Compound & Space group & Functional & ΔE$_f$ [eV atom⁻¹] \\
\hline
AlPSZn & R3m & mBEEF & -0.8 \\
ScPdP & P-62m & PET-OMat-S (machine-learned potential) & -1.2 \\
CaOS$_3$Sb$_2$ & Cm & HSE06 hybrid DFT & -1.0 \\
AgAuIn2S4 & I-4 & r2SCAN meta-GGA & -0.5 \\
VCo3Al2 & P4/mmm & SevenNet-0 (machine-learned potential) & -0.5 \\
As$_5$BGa$_2$In$_2$ & I$\bar{4}$m2 & r2SCAN meta-GGA & -0.2 \\
Ag$_3$Sc$_2$Zr & P4/mmm & GGA-PBEsol & -0.2 \\
Cd$_2$SnTe$_5$Zn$_2$ & R3m & r2SCAN meta-GGA & -0.4 \\
BiFe$_2$LaO$_6$ & R32 & BEEF-vdW & -1.8 \\
AuLa$_2$O$_2$ & I4/mmm & GGA-PBEsol & -2.6 \\
RbYF4 & P4/mmm & DFT-LDA & -3.9 \\
AgO$_4$PZn & I$\bar{4}$ & HSE06 hybrid DFT & -1.8 \\